| Formula | Case | Method | Remark | Result |
|---|---|---|---|---|
| a single Co adatom on Ru(0001) under 3% of biaxial tension | - | r2SCAN+rVV10 | - | adatom–Ru bond length (shortest) at the most stable site 2.40 Å; vertical adatom height in the most favourable adsorption site, referenced to the clean surface's outermost atom 1.68 Å; atoms-in-molecules (AIM) charge at the lowest-energy site 0.18 e; magnitude of the Hirshfeld atomic spin population N↑ − N↓ of the adatom at the minimum-energy site 2.29 Bohr magnetons; energy in the hcp hollow less that in the fcc hollow -0.205 eV |
| Re at the Mo/SiO<sub>2</sub> coincidence phase boundary, (110) plane of Mo against the O-terminated (0001) plane of α-quartz SiO<sub>2</sub> | solute on the most open Mo site, one per 1.19 nm², 17:6 cell match, 4.7° rotation, SiO<sub>2</sub> strain -0.9% and -4.3% | r2SCAN meta-GGA | not checked against measurements; an idealized interface, with no sites tried inside the SiO2; the partner has distorted | impurity segregation energy with respect to the substitutional position in bulk Mo (negative = attractive) -0.02 eV |
| the transition state of the gas-phase reaction HfCpCl3 + Si(NH2)4 → Hf(NHSi(NH2)3)Cl3 + CpH | singlet path; second reactant: a molecular model of an amino group; surface modeled: silicon nitride | ωB97X-D3(BJ) | another of the model's groups binds in the highest saddle, which may lie too low | imaginary frequency magnitude 1198 cm⁻¹; d(Hf–N) of the additional bond between the reactants 2.38 Å; Mayer bond order for the additional inter-reactant Hf-N bond 0.46; Hirshfeld charge of the first reactant fragment -0.19 e |
| Mo(NH<sub>2</sub>)Br on Mo/N-terminated β-Mo<sub>2</sub>N(001) | - | rev-vdW-DF2 | the program warned about an electronic state | shortest Mo(adsorbate)–Mo(surface) bond length 2.28 Å; minimum adsorbate–surface Br–Mo distance 2.67 Å; minimum adsorbate–surface N–Mo distance 2.16 Å; internal Mo-Br bond length of the adsorbate 2.55 Å; internal Mo-N bond length of the adsorbate 2.08 Å; internal N-H bond length of the adsorbate 1.03 Å |